Simulation summary

Crystal  Space group  Theory  Result
CuAsTe  Pnma, orthorhombic  LDA  average DOS within approximately ±0.4 eV of the Fermi level 0.194 states/eV per atom
NiNbVO6  P1, triclinic  PBEsol+DMFT  largest persistent d-electron local moment in the paramagnet 1.838 μ_B; maximum short-time (τ = 0) d-shell moment 1.889 μ_B